DFT results

compound & space group & system & functional & electron affinity (EA) [eV] \\
\hline
hexagonal SrCuAs & #194 & (11$\bar{2}$0) surface, film thickness 8.4 Å & WC & 2.40 \\
orthorhombic ordered Mg$_{0.5}$Hg$_{0.5}$Te & #31 & (100) surface, film thickness 4.6 Å & HISS+SOC & 3.22 \\